DFT results

We ran r2SCAN+U with 1.35 eV on Mo on V3MoO6 (space group R3) (element: O, u: Mo 1.35) and found that its surface V_O formation energy is 5.18 eV.
We ran r2SCAN+U with 2.7 eV on V on triclinic MoVCrO7 (space group P-1) (element: O, u: V 2.7) and found that its surface V_O formation energy is 3.83 eV.
We ran r2SCAN meta-GGA on wolframite-type TaScO4 and found that its surface V_O formation energy is 6.34 eV.
We ran r2SCAN+U on orthorhombic V2HfO6 (space group Pbcn) (element: O) and found that its surface V_O formation energy is 3.18 eV.
When Ba8HfSn7O24 (space group I4/mmm) is calculated with r2SCAN meta-GGA, the surface V_O formation energy is 2.95 eV.
When MgVO3 (space group P-1) is calculated with r2SCAN+U, the surface V_O formation energy is 3.75 eV.
When monoclinic V3Mn2O8 (space group C2/m) (element: O, face: (3 1 -1)) is calculated with r2SCAN+U, the surface V_O formation energy is 2.99 eV.
When double perovskite UNiSr2O6 (element: O, face: (0 0 1)) is calculated with r2SCAN+U, the surface V_O formation energy is 4.40 eV.
We ran r2SCAN meta-GGA on Sr2Ir3O8 (space group C2/m) and found that its surface V_O formation energy is 2.88 eV.
When FeTiO3 (space group Cc) is calculated with r2SCAN+U, the surface V_O formation energy is 4.36 eV.
We ran r2SCAN meta-GGA on orthorhombic CrVO4 (space group Cmcm) (element: O, face: (1 1 2)) and found that its surface V_O formation energy is 2.42 eV.
We ran r2SCAN meta-GGA on tetragonal Zr3SiO8 (space group I-42m) and found that its surface V_O formation energy is 5.72 eV.
We ran r2SCAN+U on triclinic Co3Fe4P6O24 (space group P-1) and found that its surface V_O formation energy is 4.39 eV.
We ran r2SCAN+U on α-V2O5 and found that its surface V_O formation energy is 1.89 eV.
When brannerite-type MgV2O6 (space group C2/m) is calculated with r2SCAN meta-GGA, the surface V_O formation energy is 3.04 eV.